Within PBEsol, the point defect Pb<sub>Au</sub> in RbAuSe (Cmcm) (substitution level 1/8) is found to have a calculated widest band gap in the vicinity of the Fermi level of 0.848 eV and a calculated HOMO-LUMO gap of 0.067 eV.
Within mTASK, Cs<sub>3</sub>NaMo<sub>2</sub>O<sub>8</sub> (P-3m1) is found to have a calculated widest band gap in the vicinity of the Fermi level of 5.723 eV and a calculated HOMO-LUMO gap of 5.723 eV.
double perovskite strontium gallium tantalate (Fm-3m) was studied in DD-RSH-CAM, where its calculated widest band gap in the vicinity of the Fermi level equals 7.030 eV and its calculated HOMO-LUMO gap equals 7.030 eV.
Within PBE0, BaMg<sub>2</sub>As<sub>2</sub>O<sub>8</sub> (R-3) is found to have a calculated widest band gap in the vicinity of the Fermi level of 6.468 eV and a calculated HOMO-LUMO gap of 6.468 eV.